Computed values

Within HSE06, the (11-20) surface of CoCu2Al3 (space group P3m1) (6.8 Å film) is found to have a net magnetic moment of 0.3 μB per atom.

Within PBEsol, a (1 0 0)-oriented surface of tetragonal RuCoNiAl (space group I-4m2) (slab thickness = 3.6 Å) is found to have a net magnetic moment of 0.6 μB per atom.

tetragonal V2CoOs (space group P4/mmm) was studied in LDA, where its net magnetic moment equals 0.5 μB per atom.

A (0 0 1)-oriented surface of tetragonal Co2Cu2Al (space group I4/mmm) (slab thickness = 7.1 Å) was studied in BEEF-vdW, where its net magnetic moment equals 0.3 μB per atom.

A (11-20)-oriented surface of rhombohedral IrRh2CoAl4 (space group R-3m) (slab thickness = 6.2 Å) was studied in r2SCAN+rVV10, where its net magnetic moment equals 0.1 μB per atom.

Within r2SCAN, monoclinic VIr2Te6 (space group C2/m) is found to have a net magnetic moment of 0.2 μB per atom.

orthorhombic Sc3CoCu2 (space group Cmmm) was studied in PBEsol, where its net magnetic moment equals 0.0 μB per atom.

orthorhombic WIrCo2 (space group Cmcm) was studied in HSE06, where its net magnetic moment equals 0.5 μB per atom.

Within HSE06+D3(BJ), monoclinic NbFeSe2 (space group P21/c) is found to have a net magnetic moment of 0.5 μB per atom.

Within PBEsol, a (1 1 0)-oriented surface of cubic Cs2NaTiBr6 (space group Fm-3m) (slab thickness = 11.5 Å) is found to have a net magnetic moment of 0.1 μB per atom.

Within LDA, the (100) surface of Cs2IrCl4Br2 (space group I4/mmm) (14.8 Å film) is found to have a net magnetic moment of 0.1 μB per atom.

Within r2SCAN+D3(BJ), Nb2Cu3Al (space group P63/mmc) is found to have a net magnetic moment of 0.3 μB per atom.

Within r2SCAN, a (1 1 0)-oriented surface of cubic WMo2Cr (space group F-43m) (slab thickness = 4.3 Å) (remark: doubtful) is found to have a net magnetic moment of 0.3 μB per atom.

The (110) surface of DyPd2Sn (space group Fm-3m) (7.1 Å film) was studied in PBEsol (remark: doubtful), where its net magnetic moment equals 1.2 μB per atom.

Within r2SCAN+rVV10, a (0 0 1)-oriented surface of orthorhombic MnCo5Ga6 (space group Immm) (slab thickness = 12.0 Å) is found to have a net magnetic moment of 0.7 μB per atom.

A (0001)-oriented surface of rhombohedral Fe3Ni (space group R-3m) (slab thickness = 6.5 Å) was studied in r2SCAN, where its net magnetic moment equals 2.4 μB per atom.